DFT results

crystal	space group	expt.	functional	result
orthorhombic Sm3Os	Pnma	-	r²SCAN	average volume per atom 28.3 Å3/atom
cubic rubidium chloride (RbCl)	Pm-3m	RbCl (rock-salt, Fm-3m): electronic permittivity = 2.19 (square of optical refractive index)	r²SCAN	clamped-ion permittivity ε_∞ computed with the r2SCAN functional 2.58
monoclinic LiCd2InSe4	Cm	-	HSEsol	formation energy -0.85 eV atom⁻¹
triclinic Cs4SnSeCl4	P-1	-	r2SCAN+rVV10	average volume per atom 34.0 Å3/atom